Ir(111) precovered with 0.25 ML O at fcc hollow sites in a (2×2) arrangement, plus 3.9 adsorbed F per nm², cell area 1.02 nm²
functional: RPBE//r2SCAN+rVV10
remark: r2SCAN+rVV10 missed its lab check on level shifts
Φ: 6.75 eV
ΔΦ relative to the unmodified surface: 1.31 eV

titanium trialuminide (#139), freestanding 2.88 nm (101) film, D0_22, 33-layer slab, both surfaces Al-terminated, cleavage plane 0.87 Å above the next Al plane
functional: PBEsol on rescaled r2SCAN geometries
remark: this method missed its lab check on elements' work functions
work function Φ: 4.04 eV

Al<sub>3</sub>Ni<sub>2</sub> (#164), suspended 0.42 nm diameter [0001]-oriented nanowire, 5 atoms per unit cell, composition Al<sub>3</sub>Ni<sub>2</sub>
functional: RPBE on rescaled r2SCAN geometries
remark: this method missed its lab check on elements' work functions; run without spin, though it may be magnetic
work function Φ: 3.95 eV

AlOs (#221), freestanding 0.85 nm (110) film, thickness of 4 atomic planes
functional: RPBE on rescaled r2SCAN geometries
remark: this method missed its lab check on elements' work functions
work function Φ: 4.72 eV

Cl/Au(111) with 10.3 Cl atoms nm⁻² adsorbed on the originally clean surface, cell area 0.87 nm²
functional: r2SCAN+rVV10
remark: a rebuilt layer, which a real surface needn't reach; this method missed its lab check on level shifts
Φ: 7.21 eV
ΔΦ relative to the unmodified surface: 1.94 eV

initially bare ZrN(100), after adsorbing 28.6 O per nm², 0.84 nm² cell
functional: r2SCAN+rVV10
remark: a rebuilt layer, which a real surface needn't reach; its electronic state is in doubt; the slab may be too thin
Φ: 4.95 eV
ΔΦ relative to the unmodified surface: 2.67 eV

AlSc (#221), suspended 0.47 nm diameter [100]-oriented nanowire, 3 atoms per unit cell, composition Al<sub>2</sub>Sc
functional: r²SCAN
remark: this method missed its lab check on elements' work functions; the relaxation wasn't fully converged; magnetic here, unlike the bulk, perhaps spuriously
work function Φ: 3.45 eV

HfAl<sub>3</sub> (#139), suspended 0.79 nm diameter [110]-oriented nanowire, D0_22, 16-atom repeat unit (Al<sub>12</sub>Hf<sub>4</sub>)
functional: PBEsol on rescaled r2SCAN geometries
remark: this method missed its lab check on elements' work functions; run without spin, though it may be magnetic
work function Φ: 3.91 eV

platinum silicide (#62), suspended 1.17 nm diameter [100]-oriented nanowire, 40 atoms per unit cell, composition Pt<sub>20</sub>Si<sub>20</sub>
functional: PBEsol on rescaled r2SCAN geometries
remark: this method missed its lab check on elements' work functions; partly reconstructed from the ideal cut
work function Φ: 4.72 eV

ditantalum nitride (#164), freestanding 2.94 nm (0001) film, slab of 18 atomic layers cleaved to leave Ta 1.26 Å above the underlying N plane on each face
functional: r²SCAN
remark: this method missed its lab check on elements' work functions
work function Φ: 4.93 eV

titanium disilicide (#63), freestanding 1.78 nm (001) film, thickness of 10 atomic planes
functional: RPBE on rescaled r2SCAN geometries
remark: this method missed its lab check on elements' work functions
work function Φ: 4.31 eV

tungsten disilicide (#139), freestanding 4.09 nm (110) film, thickness of 18 atomic planes
functional: r²SCAN
remark: this method missed its lab check on elements' work functions
work function Φ: 4.20 eV

N/Mo(211) with 8.3 N atoms nm⁻² adsorbed on the originally clean surface, cell area 0.97 nm²
functional: r2SCAN+rVV10
remark: a rebuilt layer, which a real surface needn't reach; r2SCAN+rVV10's magnetism here may be an artefact; this method missed its lab check on level shifts
Φ: 4.55 eV
ΔΦ relative to the unmodified surface: 0.35 eV

purple plague (#225), suspended 1.49 nm diameter [110]-oriented nanowire, 41 atoms per unit cell, composition Al<sub>27</sub>Au<sub>14</sub>
functional: r²SCAN
remark: this method missed its lab check on elements' work functions; partly reconstructed from the ideal cut
work function Φ: 4.27 eV

adsorbed layer of O atoms on Si/Ti-terminated Ti<sub>5</sub>Si<sub>3</sub>(0001), A = 1.44 nm²
functional: rev-vdW-DF2
remark: the surface itself rearranges; the program warned about an electronic state; may be far too high, as forms that rebuild the surface were set aside
Φ at 19.4 adsorbates per nm²: 5.38 eV
mean net charge per adsorbate from Bader analysis, coverage 19.4 per nm²: -1.39 e

copper dialuminide (#140), freestanding 1.1 nm (100) film, 11-atomic-layer slab with two Al-terminated surfaces, each cleaved 1.09 Å above the underlying Al layer, top side carrying an ordered F adlayer of 3.5 × 10¹⁴ atoms/cm²
functional: PBEsol on rescaled r2SCAN geometries
remark: this method missed its lab check on elements' work functions; partly reconstructed from the ideal cut
mean work function φ (upper and lower surfaces): 4.90 eV